LAK with a full core hole on r²SCAN geometries gives an O atom (of a hydroxyl; neighbours Ga at 1.98 Å (which has 5 O), In at 2.16 Å (6 O), In at 2.51 Å (7 O); H at 1.002 Å; 1.0 Å from the defect) at interstitial H (charge +1; as a hydroxyl; nearest metals Ga at 2.3 Å, Ga at 2.4 Å, In at 2.5 Å, Ga at 3.0 Å and In at 3.0 Å) in amorphous In-Ga oxide (In:Ga = 1:2) (1 eV broadening, energy scale calibrated to ZnO's measured peak) (remark: not checked against measurements; a learned potential made the glass) a peak photoabsorption cross section in the single-peaked O K-edge spectrum of 1.25 Mb.
r²SCAN with half a core hole gives an O atom (neighbours Zn at 1.97 Å (which has 4 O), In at 2.05 Å (6 O), In at 2.15 Å (5 O), Zn at 2.30 Å (5 O)) in indium zinc oxide (amorphous, 2 In per 1 Zn) (defect-free, melt-quenched sample 1, broadened by 1 eV, energy scale aligned to the experimental peak of ZnO) (remark: not checked against measurements; a learned potential made the glass) an O K-edge XANES peak height (absolute cross section, peak 1 of 3) of 0.97 Mb, an O K-edge XAS intensity at the top of peak 2 of 3 (as a cross section) of 0.87 Mb and a maximum cross-section of the 3rd of 3 peaks in the O K-edge absorption spectrum of 1.09 Mb.
LAK with a full core hole on r²SCAN geometries predicts that an O atom (neighbours Zn at 1.95 Å (which has 4 O), Zn at 1.98 Å (4 O), In at 2.09 Å (5 O), In at 2.24 Å (6 O)) in InGaZnO4 (amorphous, low density, 5.24 g/cm³) (defect-free, melt-quenched sample 6, broadened by 1 eV, energy scale aligned to the experimental peak of ZnO) (remark: not checked against measurements; a learned potential made the glass) has an O K-edge XANES peak height (absolute cross section, peak 1 of 2) of 1.07 Mb and an O K-edge XAS intensity at the top of peak 2 of 2 (as a cross section) of 0.81 Mb.
r²SCAN with a full core hole gives an O atom (neighbours In at 2.08 Å (which has 5 O), In at 2.20 Å (6 O), In at 2.22 Å (5 O), In at 2.34 Å (5 O); 2.47 Å from the defect) at an O vacancy (charge +2; the missing O was bonded to 3 In and 1 Zn; nearest metals In at 2.2 Å, In at 2.4 Å, Zn at 2.7 Å, In at 2.7 Å and Zn at 2.9 Å) in a-InGaZnO (In:Ga:Zn = 3:1:1) (spectrum broadened by 1 eV, photon energies calibrated using the experimental ZnO peak) (remark: not checked against measurements; a learned potential made the glass) an O K-edge XANES peak height (absolute cross section, peak 1 of 2) of 1.17 Mb and an O K-edge XAS intensity at the top of peak 2 of 2 (as a cross section) of 0.60 Mb.
LAK with a full core hole on r²SCAN geometries predicts that an O atom (neighbours Zn at 2.04 Å (which has 4 O), In at 2.11 Å (6 O), In at 2.30 Å (6 O), In at 2.36 Å (6 O)) in a-InGaZnO (In:Ga:Zn = 5:1:6) (defect-free, melt-quenched sample 7, broadened by 1 eV, energy scale aligned to the experimental peak of ZnO) (remark: not checked against measurements; a learned potential made the glass) has an O K-edge XANES peak height (absolute cross section, peak 1 of 2) of 1.35 Mb and an O K-edge XAS intensity at the top of peak 2 of 2 (as a cross section) of 0.63 Mb.
LAK with a full core hole on r²SCAN geometries gives the mean spectrum of 8 random O atoms in amorphous Ga2O3 (defect-free, quenched sample 6, 1 eV broadening, energy scale calibrated to ZnO's measured peak) (remark: not checked against measurements; a learned potential made the glass) a peak photoabsorption cross section in the single-peaked O K-edge spectrum of 1.05 Mb.
r²SCAN with a full core hole predicts that an O atom (neighbours Ga at 1.82 Å (which has 4 O), Zn at 1.99 Å (5 O), Zn at 2.04 Å (6 O), Ga at 2.29 Å (5 O)) in gallium zinc oxide (amorphous, 5 Ga per 1 Zn) (defect-free, melt-quenched sample 3, broadened by 1 eV, energy scale aligned to the experimental peak of ZnO) (remark: not checked against measurements; a learned potential made the glass) has an O K-edge XANES peak height (absolute cross section, peak 1 of 2) of 1.10 Mb and an O K-edge XAS intensity at the top of peak 2 of 2 (as a cross section) of 0.72 Mb.
LAK with a full core hole on r²SCAN geometries predicts that an O atom (neighbours In at 2.09 Å (which has 6 O), Zn at 2.15 Å (5 O), In at 2.21 Å (6 O), In at 2.29 Å (6 O)) in a-InGaZnO (In:Ga:Zn = 3:1:2) (defect-free, melt-quenched sample 7, broadened by 1 eV, energy scale aligned to the experimental peak of ZnO) (remark: not checked against measurements; a learned potential made the glass) has an O K-edge XANES peak height (absolute cross section, peak 1 of 2) of 1.00 Mb and an O K-edge XAS intensity at the top of peak 2 of 2 (as a cross section) of 0.80 Mb.
r²SCAN with a full core hole gives an O atom (neighbours Ga at 1.83 Å (which has 4 O), In at 2.12 Å (4 O), In at 2.13 Å (4 O); 2.69 Å from the defect) at an O vacancy (charge 0; the missing O was bonded to 3 In; nearest metals In at 1.4 Å, In at 2.1 Å, In at 2.2 Å, Ga at 3.1 Å and Zn at 3.3 Å) in a-InGaZnO (In:Ga:Zn = 2:3:1) (spectrum broadened by 1 eV, photon energies calibrated using the experimental ZnO peak) (remark: not checked against measurements; a learned potential made the glass) an O K-edge XANES peak height (absolute cross section, peak 1 of 4) of 0.53 Mb, an O K-edge XAS intensity at the top of peak 2 of 4 (as a cross section) of 0.88 Mb, a maximum cross-section of the 3rd of 4 peaks in the O K-edge absorption spectrum of 0.87 Mb and an O K-edge absorption cross section at the 4th of 4 peaks of 0.36 Mb.
LAK with a full core hole on r²SCAN geometries predicts that an O atom (neighbours Zn at 1.95 Å (which has 4 O), In at 2.06 Å (5 O), In at 2.13 Å (6 O)) in indium zinc oxide (amorphous, 5 In per 1 Zn) (defect-free, melt-quenched sample 2, broadened by 1 eV, energy scale aligned to the experimental peak of ZnO) (remark: not checked against measurements; a learned potential made the glass) has an O K-edge XANES peak height (absolute cross section, peak 1 of 3) of 0.75 Mb, an O K-edge XAS intensity at the top of peak 2 of 3 (as a cross section) of 0.69 Mb and a maximum cross-section of the 3rd of 3 peaks in the O K-edge absorption spectrum of 0.74 Mb.
LAK with a full core hole on r²SCAN geometries predicts that the mean spectrum of 8 random O atoms in a-InGaZnO (In:Ga:Zn = 1:1:2) (defect-free, melt-quenched sample 7, broadened by 1 eV, energy scale aligned to the experimental peak of ZnO) (remark: not checked against measurements; a learned potential made the glass) has an O K-edge XANES peak height (absolute cross section, peak 1 of 2) of 0.98 Mb and an O K-edge XAS intensity at the top of peak 2 of 2 (as a cross section) of 0.79 Mb.
LAK with a full core hole on r²SCAN geometries predicts that an O atom (neighbours Zn at 1.90 Å (which has 4 O), Zn at 1.99 Å (4 O), In at 2.14 Å (6 O), In at 2.42 Å (6 O)) in a-InGaZnO (In:Ga:Zn = 3:2:1) (defect-free, melt-quenched sample 7, broadened by 1 eV, energy scale aligned to the experimental peak of ZnO) (remark: not checked against measurements; a learned potential made the glass) has an O K-edge XANES peak height (absolute cross section, peak 1 of 3) of 1.01 Mb, an O K-edge XAS intensity at the top of peak 2 of 3 (as a cross section) of 0.65 Mb and a maximum cross-section of the 3rd of 3 peaks in the O K-edge absorption spectrum of 0.57 Mb.
r²SCAN with a full core hole predicts that an O atom (neighbours Zn at 1.89 Å (which has 4 O), Zn at 1.93 Å (4 O), Zn at 2.09 Å (4 O), In at 2.11 Å (5 O)) in indium zinc oxide (amorphous, 1 In per 3 Zn) (defect-free, melt-quenched sample 6, broadened by 1 eV, energy scale aligned to the experimental peak of ZnO) (remark: not checked against measurements; a learned potential made the glass) has an O K-edge XANES peak height (absolute cross section, peak 1 of 3) of 0.92 Mb, an O K-edge XAS intensity at the top of peak 2 of 3 (as a cross section) of 0.83 Mb and a maximum cross-section of the 3rd of 3 peaks in the O K-edge absorption spectrum of 0.52 Mb.
r²SCAN with half a core hole gives an O atom (neighbours Ga at 1.87 Å (which has 5 O), Zn at 1.91 Å (4 O), Zn at 1.96 Å (4 O)) in gallium zinc oxide (amorphous, 1 Ga per 5 Zn) (defect-free, melt-quenched sample 1, broadened by 1 eV, energy scale aligned to the experimental peak of ZnO) (remark: not checked against measurements; a learned potential made the glass) an O K-edge XANES peak height (absolute cross section, peak 1 of 2) of 1.24 Mb and an O K-edge XAS intensity at the top of peak 2 of 2 (as a cross section) of 0.89 Mb.
r²SCAN with half a core hole gives an O atom (of a hydroxyl; neighbours Zn at 1.99 Å (which has 4 O), Ga at 2.05 Å (6 O), Zn at 2.08 Å (5 O); H at 0.969 Å; 0.97 Å from the defect) at interstitial H (charge +1; as a hydroxyl; nearest metals Zn at 2.3 Å, Ga at 2.5 Å, Zn at 2.5 Å, In at 2.7 Å and Ga at 2.9 Å) in a-InGaZnO (In:Ga:Zn = 2:1:2) (spectrum broadened by 1 eV, photon energies calibrated using the experimental ZnO peak) (remark: not checked against measurements; a learned potential made the glass) an O K-edge XANES peak height (absolute cross section, peak 1 of 2) of 1.26 Mb and an O K-edge XAS intensity at the top of peak 2 of 2 (as a cross section) of 1.03 Mb.
r²SCAN with a full core hole gives an O atom (neighbours Ga at 1.92 Å (which has 4 O), Ga at 1.93 Å (4 O), Zn at 2.08 Å (4 O), Ga at 2.18 Å (5 O)) in gallium zinc oxide (amorphous, 1 Ga per 1 Zn) (defect-free, melt-quenched sample 3, broadened by 1 eV, energy scale aligned to the experimental peak of ZnO) (remark: not checked against measurements; a learned potential made the glass) an O K-edge XANES peak height (absolute cross section, peak 1 of 2) of 2.01 Mb and an O K-edge XAS intensity at the top of peak 2 of 2 (as a cross section) of 1.03 Mb.